First-principles data

- underdense amorphous InGaZnO4 of density 5.24 g/cm³, Zn atom (with a share of the trapped electrons; neighbours O at 1.95, 1.97 and 1.99 Å; nearest metal Ga at 2.44 Å; 1.52 Å from the defect) at an O vacancy (charge 0; the missing O was bonded to 2 Ga and 1 Zn; nearest metals Zn at 1.5 Å, Ga at 1.5 Å, Ga at 2.6 Å, In at 3.3 Å and In at 3.8 Å): r2SCAN ΔSCF (remark: not checked against measurements; a learned potential made the glass; includes a lasting rearrangement of the glass) Zn 2p binding energy relative to the average for zinc in the defect-free film -0.48 eV